Q: What does optB88-vdW on rev-vdW-DF2 geometries give for an ordered monolayer of the phosphonic acid C12H24F3O3P (R-PO(OH)2 → RPO3H* + H*, R = 12,12,12-trifluorododecyl, H* on a surface anion) on bare TiO2(110) in the rutile structure (remark: not checked against measurements; sensitive to the slab's thickness; a small difference, which magnifies errors; at one density or more, protons moved, so the layer isn't quite the equation's product)?
A: The ΔE_rxn per additional molecule for a coverage change from 2.61 to 3.49 nm⁻² (exothermic if negative) is -3.2 eV.

Q: What does r2SCAN+rVV10 give for polar orthorhombic (Pca21) HfO2 with Y on 6.25% of the cation sites and Ta on 6.25% of the cation sites ((001) film at 0% biaxial strain, one quasi-random Hf28Y2Ta2O64 cell, uniform polarization reversal through the tetragonal structure) (remark: this method missed its lab check; real films switch at far lower fields)?
A: The forward intrinsic coercive field (maximum-slope estimate from the switching path) is 16.0 MV/cm and the intrinsic E_c from the steepest slope of the path (backward) is 16.6 MV/cm.

Q: What does DD-RSH-CAM give for Ti on Bi's site in rhombohedral Bi2Se3 [R-3m] (remark: a further charge may be stable; this method missed its lab check)?
A: The maximum stable charge state is 1 e and the minimum stable charge state is 0.00 e.

Q: What does DFT (r2SCAN) give for CdTe (F-43m) with Br on 6.25% of the Te sites (9.0×10²⁰ cm⁻³) (periodic array of neutral dopants, at the undoped r2SCAN+rVV10 lattice, site symmetry -43m) (remark: not checked against measurements)?
A: The avg. NN bond length at the Br atom is 2.898 angstrom, the magnitude of the Br off-centring from the lattice site is 0.00 angstrom and the average first-shell distance around the replaced atom in the undoped lattice is 2.822 angstrom.